Calculated properties

When Hf4InGeN2 (P-6m2) is calculated with PBEsol+SOC, the calculated E_gap is 0.00 eV. We ran HSE06 on ZrVSn (P4/nmm) and found that its calculated E_gap is 0.00 eV.